DFT results

Q: What does TASK on r2SCAN geometries give for ZnO (P63mc) with Ga on 1.39% of the Zn sites (5.9×10²⁰ cm⁻³) (periodic array of neutral dopants, at the undoped r2SCAN lattice, no spin-orbit coupling) (remark: not checked against measurements)?
A: The electron–dopant scattering potential (rms matrix element × cell volume) for states 0.40 Å⁻¹ apart and 0.54 eV from the band edge is 92 eV Å³.

Q: What does r2SCAN give for ZnO (P63mc) with Al on 1.39% of the Zn sites (5.9×10²⁰ cm⁻³) (periodic array of neutral dopants, at the undoped r2SCAN lattice, no spin-orbit coupling) (remark: not checked against measurements)?
A: The electron–dopant scattering potential (rms matrix element × cell volume) for states 0.40 Å⁻¹ apart and 0.54 eV from the band edge is 37 eV Å³.